amorphous oxide with a metal composition of In:Ga:Zn = 1:3:2, Ga atom (neighbours O at 1.82, 1.85 and 1.86 Å; nearest metal Ga at 3.04 Å; 1.83 Å from the defect) with the most spin in its sphere at an O vacancy with one H 3.6 Å away (charge 0; as H on metal; the missing O was bonded to 1 Ga and 3 Zn; the metals nearest to the vacant site are Zn at 1.4 Å, Ga at 1.8 Å, Ga at 3.2 Å, Zn at 3.4 Å and Ga at 3.6 Å)
functional: HSE06 on r²SCAN geometries
remark: a learned potential made the glass; this form is never the stable one in HSE06
spin-up minus spin-down s-electron count in the atomic PAW sphere: 0.085 electrons
p-orbital spin population in the atom's PAW sphere: 0.106 electrons
on-site d spin population (PAW sphere): 0.010 electrons